First-principles data

Within r²SCAN, Ga$_{2}$Al$_{3}$As$_{5}$ [No. 8] is found to have a mean electron effective mass of 0.10 m_e.

A neutral Li interstitial in ferroelectric LiTaO3 [R3c] (40-atom cell) was studied in GGA-PBEsol, where its largest shift of a host atom equals 0.468 Å.

Within r2SCAN+rVV10, a 2D slab of Ga$_{3}$P$_{3}$H$_{2}$ [No. 160] (1L) (remark: doubtful) is found to have an electron affinity of 1.94 eV.

A neutral missing C atom (next to 6 Mo) in WMo$_{2}$C$_{3}$ [No. 187] (relative to the pure elements, supercell of 24 atoms) was studied in LDA (remark: doubtful: it includes the strain energy of another functional's geometry), where its formation energy equals 2.69 eV.